First-principles data

* HfTa2Rh3Zn6 (space group Cmm2): LDA (remark: doubtful: it includes the strain energy of another functional's geometry) mixing enthalpy with respect to P4mm TaRhZn<sub>2</sub> and P4mm HfRhZn<sub>2</sub> 5.177 meV atom⁻¹
* Hf<sub>2</sub>TaRh<sub>3</sub>Zn<sub>6</sub> (space group Cmm2, No. 35): LDA (remark: doubtful: it includes the strain energy of another functional's geometry) mixing enthalpy with respect to P4mm TaRhZn<sub>2</sub> and P4mm HfRhZn<sub>2</sub> 5.679 meV atom⁻¹